DFT results

Calculations on an ultrathin sheet of bismuth(III) sulfide with DFT (PBE) yield a mean 2D Young's modulus of 66.81 N/m.
With WC, we obtain for a sheet of Ga2SeS a mean 2D Young's modulus of 75.94 N/m.